Computed values

Q: What does r2SCAN meta-GGA give for Ba6Cu4Sc3InO10S4 (Amm2)?
A: The bulk modulus B_0 is 92 GPa.

Q: What does r2SCAN+rVV10 give for vacancy-ordered double perovskite Cs2HfI6?
A: The bulk modulus B_0 is 14 GPa.

Task: estimate the r2SCAN meta-GGA result for Li2MgTi3O8 (P4_332).
Answer: bulk modulus B_0 124 GPa

Task: estimate the r2SCAN meta-GGA result for Ca2YRe2Co2Si4 (I-4m2).
Answer: bulk modulus B_0 75 GPa

Q: What does r2SCAN meta-GGA give for Th3NiPt2 (Cmcm)?
A: The bulk modulus B_0 is 118 GPa.

Q: What does r2SCAN+rVV10 give for CsNb16Si4Te16 (P4/m)?
A: The bulk modulus B_0 is 29 GPa.

Task: estimate the r2SCAN meta-GGA result for Ir2(SeO3)3 (P63/m).
Answer: bulk modulus B_0 65 GPa

Q: What does r2SCAN meta-GGA give for ScSnSbO6 (P4_2nm)?
A: The bulk modulus B_0 is 202 GPa.

Q: What does r2SCAN meta-GGA give for TaVHgC (P-3m1)?
A: The bulk modulus B_0 is 154 GPa.

Q: What does r2SCAN meta-GGA give for KSc30Se45 (C2/m)?
A: The bulk modulus B_0 is 18 GPa.

Task: estimate the r2SCAN meta-GGA result for Ho2PtGe6 (Cmce).
Answer: bulk modulus B_0 103 GPa

Task: estimate the r2SCAN+rVV10 result for Sn2SeS (R3m).
Answer: bulk modulus B_0 29 GPa

Q: What does r2SCAN meta-GGA give for S3O9 (R3m)?
A: The bulk modulus B_0 is 5 GPa.

Task: estimate the r2SCAN meta-GGA result for MgSeO3 (Pnma).
Answer: bulk modulus B_0 94 GPa

Q: What does r2SCAN meta-GGA give for Ba2Lu2Se5 (Cmc2_1)?
A: The bulk modulus B_0 is 41 GPa.

Q: What does r2SCAN meta-GGA give for Ta2Re4Fe6Os (R-3m)?
A: The bulk modulus B_0 is 238 GPa.

Task: estimate the r2SCAN meta-GGA result for Li6Zn3N4 (P-3m1).
Answer: bulk modulus B_0 97 GPa

Task: estimate the r2SCAN+U result for CsNiO2 (I-42d).
Answer: bulk modulus B_0 69 GPa

Q: What does r2SCAN meta-GGA give for ZrTaSi (I4/mmm)?
A: The bulk modulus B_0 is 162 GPa.

Q: What does r2SCAN+rVV10 give for Rb2NaAsCl6 (Fm-3m)?
A: The bulk modulus B_0 is 26 GPa.

Q: What does r2SCAN meta-GGA give for NaLa(CN2)2 (I422)?
A: The bulk modulus B_0 is 85 GPa.

As measured, CaCO3 (calcite, R-3c) has a bulk modulus of 76.8 GPa (isotropic polycrystal average).
Task: estimate the r2SCAN meta-GGA result for CaCO3 (R3m).
Answer: bulk modulus B_0 67 GPa

Task: estimate the r2SCAN+rVV10 result for RaHfS3 (Pnma).
Answer: bulk modulus B_0 57 GPa

Task: estimate the r2SCAN+rVV10 result for LiBaGaAl2N4 (P4_2/m).
Answer: bulk modulus B_0 137 GPa

Task: estimate the r2SCAN meta-GGA result for AuGa3As2Te2 (P-4m2).
Answer: bulk modulus B_0 59 GPa

Q: What does r2SCAN meta-GGA give for SnTa2O6 (P31m)?
A: The bulk modulus B_0 is 54 GPa.

Task: estimate the r2SCAN meta-GGA result for CaBi2O4 (C2/c).
Answer: bulk modulus B_0 31 GPa

Q: What does DFT-LDA give for Zr5Sn4 (P63/mcm)?
A: The bulk modulus B_0 is 122 GPa.

Q: What does r2SCAN+rVV10 give for KNaHgTe (F-43m)?
A: The bulk modulus B_0 is 21 GPa.

Q: What does r2SCAN+rVV10 give for Sr4MgTe5 (R-3m)?
A: The bulk modulus B_0 is 39 GPa.

Task: estimate the r2SCAN meta-GGA result for Sc5As2 (Cmcm).
Answer: bulk modulus B_0 81 GPa

Q: What does r2SCAN+U give for Li2Mg3Ni2AlO8 (P-1)?
A: The bulk modulus B_0 is 164 GPa.